DFT results

- isolated neutral Y–Ir atom pair, lowest electronic state found, relative to the separate atoms: scalar-relativistic CCSD(T) (remark: not checked against measurements; lacks spin-orbit coupling, which matters here) potential energy of interaction with the atoms 1.8 Å apart -2.121 eV, potential energy of interaction with the atoms 2 Å apart -4.885 eV